Task: estimate the PBEsol result for the Co-Ni-Al compound CoNiAl$_{12}$ [P$\bar{1}$, no. 2].
Answer: density of states within about 0.4 eV of the Fermi energy 0.406 states/eV per atom and ΔH$_{mix}$ relative to NiAl$_{6}$ (C2/m) and CoAl$_{6}$ (C2/m) -1.082 meV per atom